DFT results

| Formula | Symmetry | System | Theory | Remark | Result |
|---|---|---|---|---|---|
| β-Si3N4 | P63/m | Hf on Si's site next to a vacancy of N, on the N site with 3 Si neighbours at a mean 1.74 Å, net spin 1 μB at charge -2 and 0 μB at charge -3 | r²SCAN | such values missed their lab check | emission FWHM at 0 K for hole capture in charge state -3 0.61 eV |
| alpha-quartz silicon(IV) oxide | - | V_O-H_i pair, total spin moment of 0 μB in the +3 charge state and 1 μB in the +2 charge state | DD-r²SCAN | one charge is never the lowest (negative U); the pair isn't bound at some charges; an unsure charge correction; such values missed their lab check | emission FWHM at 0 K for hole capture in charge state +2 0.71 eV |
| HfZrO4 (hafnium zirconate) | Pc | point defect C_O, Hf2Zr2-coordinated O site (⟨d⟩ 2.19 Å), then after e⁻ capture a Hf2Zr2-coordinated O site (⟨d⟩ 2.19 Å), net magnetization 0 μB at charge +4, 1 μB at charge +3, charge +3 in a metastable form | DD-r²SCAN | it has rearranged away from the named sites; the host also self-traps holes; such values missed their lab check | emission FWHM at 0 K for hole capture in charge state +3 0.49 eV |
| 4H-SiC | P63mc | As on Si's site next to a vacancy of Si, on the hexagonal site of Si and the quasi-cubic site of Si, net spin 3 μB at charge 0 and 2 μB at charge -1, in a metastable form at charge -1 | HISS | the same atoms are lower as another defect; the spin is unsure; such values missed their lab check | spectral width of the emission at T = 0 K (e⁻ capture, initial q = 0) 0.30 eV; emission FWHM at 0 K for hole capture in charge state -1 0.40 eV |
| monoclinic zirconium(IV) oxide | - | point defect O_i, total spin moment of 1 μB in the -1 charge state and 0 μB in the -2 charge state | DD-r²SCAN | one charge is never the lowest (negative U); the host also self-traps holes; such values missed their lab check | emission FWHM at 0 K for hole capture in charge state -2 0.55 eV |
| wurtzite GaN | P63mc | Fe on Ga's site next to interstitial F, net spin 4 μB at charge 0 and 5 μB at charge -1 | r²SCAN | the same atoms are lower as another defect; such values missed their lab check | spectral width of the emission at T = 0 K (e⁻ capture, initial q = 0) 0.48 eV |
| rocksalt magnesium monoxide | - | point defect Tc_Mg, total spin moment of 3 μB in the +2 charge state and 2 μB in the +1 charge state | HSE06 | such values missed their lab check | emission FWHM at 0 K for hole capture in charge state +1 0.72 eV |
| m-hafnium(IV) oxide | - | Si_Hf-W_Hf pair, total spin moment of 0 μB in the +2 charge state and 1 μB in the +1 charge state | DD-r²SCAN | such values missed their lab check | spectral width of the emission at T = 0 K (e⁻ capture, initial q = +2) 0.56 eV |